| Formula | Space group | System | Functional | Result |
|---|---|---|---|---|
| SrHgPb (0001) | P6_3mc | Sr termination above Pb | r2SCAN | work function φ 2.20 eV |
| CeZnIn (10-10) | P6_3/mmc | half a layer of Ce termination above ZnIn | r2SCAN | shift of the outer Ce atoms toward the vacuum, relative to the slab midplane -0.10 Å |
| magnesium orthovanadate | R-3m | point defect O_i | r²SCAN with HSE06 band edges | number of unpaired electrons in the +3 charge state 1; number of unpaired electrons in the +1 charge state 1; number of unpaired electrons in the 0 charge state 0.00; number of unpaired electrons in the -1 charge state 1; number of unpaired electrons in the -2 charge state 0.00 |
| Zn4(P2S6)3 | C2/m | P vacancy, site 4i at 0.02 0 0.85 | r²SCAN+rVV10 with HSE06 band edges | (+1/0) thermodynamic transition level above the valence band edge 1.40 eV; (+1/0) thermodynamic transition level below the conduction band edge 1.36 eV; (0/-1) thermodynamic transition level above the valence band edge 1.69 eV; (0/-1) thermodynamic transition level below the conduction band edge 1.08 eV |
| ZnAl2O4 spinel | Fd-3m | Si on Al's site | DD-RSH-CAM | (+1/0) thermodynamic transition level above the valence band edge 7.84 eV; (+1/0) thermodynamic transition level below the conduction band edge 0.07 eV |
| Y5Sb3 (0001) | P6_3/mcm | Y3Sb3 termination above 2 Y and, on the other side, 2 Y termination above Y3Sb3 | r²SCAN+rVV10 | averaged surface energy E_surf 1.07 J m-2; tensile surface stress averaged over both faces and all in-plane directions 1.1 N/m |
| TlGeS2 | Pnma | Br on S's site, site 4c at 0.01 0.25 0.92, in the growth that favours it most | r²SCAN+rVV10 with HSE06 band edges | formation energy with the Fermi level at midgap 0.55 eV |
| Ba2TaN3 | C2/c | point defect Vac_Ba^{0}, site 8f at 0.25 0.2 0.86, Ba-rich | r2SCAN | unrelaxed defect formation energy 6.69 eV; variation of the total magnetic moment 2 μB |